Simulation summary

At the GGA-PBEsol level, Ba2Au5BiSb2 (P-4m2) shows a ΔHf of -0.42 eV/atom.
According to r²SCAN, GaAl7P2As6 (Pm) has a ΔHf of -0.63 eV/atom.
According to MS2, AcInOS2 (P4/nmm) (remark: doubtful: it includes the strain energy of another functional's geometry) has a ΔHf of -1.95 eV/atom.
At the GGA-PBEsol level, Sc2Pt8As (P4/mmm) shows a ΔHf of -0.87 eV/atom.
According to N12, Ag2CuInS4 (Ama2) (remark: doubtful: it includes the strain energy of another functional's geometry) has a ΔHf of -0.10 eV/atom.
According to PET-MAD-S 1.6 (machine-learned potential), LaRuGe (P4/nmm) has a ΔHf of -0.74 eV/atom.
According to r²SCAN, RbNaAg2Se2 (C2/m) has a ΔHf of -0.66 eV/atom.
At the PET-MAD-S 1.6 (machine-learned potential) level, AuCu5 (P-62m) shows a ΔHf of 0.00 eV/atom.
At the RPA@PBEsol level, Co2FeNi3 (P4/mmm) (remark: doubtful: it includes the strain energy of another functional's geometry) shows a ΔHf of -0.02 eV/atom.
According to r²SCAN, Ba2FePbS6 (P4/mmm) has a ΔHf of -0.99 eV/atom.
At the GGA-PBEsol level, RhCu6 (Fmmm) shows a ΔHf of 0.08 eV/atom.
At the GGA-PBEsol level, Y2Ni3MnGe4 (P-4m2) shows a ΔHf of -0.69 eV/atom.
At the r²SCAN level, Fe3GaCd2 (P4/mmm) shows a ΔHf of 0.20 eV/atom.
At the SevenNet-l3i5 (machine-learned potential) level, Mg3Zn4Te7 (Cm) shows a ΔHf of -0.65 eV/atom.
At the RPA@r2SCAN level, V4InAlC2 (P-6m2) shows a ΔHf of -0.47 eV/atom.
At the GGA-PBEsol level, Cu2CdSnS2Se2 (Amm2) shows a ΔHf of -0.38 eV/atom.
At the MACE-MPA-0 (machine-learned potential) level, In2CuMnS4 (Amm2) shows a ΔHf of -0.47 eV/atom.
According to HSE, Bi3O4Cl (P4/mmm) has a ΔHf of -1.21 eV/atom.
According to PET-MAD-S 1.6 (machine-learned potential), ScHfN (P-6m2) has a ΔHf of -1.35 eV/atom.
According to GGA-PBEsol, Rb2SrCdAs2 (P-4m2) has a ΔHf of -0.61 eV/atom.
According to PET-OMat-S (machine-learned potential), Co5Ni7 (C2/m) has a ΔHf of -0.01 eV/atom.
According to BLYP, Hf4Pd5In (P4/mmm) (remark: doubtful: it includes the strain energy of another functional's geometry) has a ΔHf of -0.59 eV/atom.
According to SevenNet-l3i5 (machine-learned potential), ordered HgSe0.6Te0.4 (Imm2) has a ΔHf of -0.19 eV/atom.
At the r2SCAN-L level, Hf5AlRh4 (P4/mmm) (remark: doubtful: it includes the strain energy of another functional's geometry) shows a ΔHf of -0.71 eV/atom.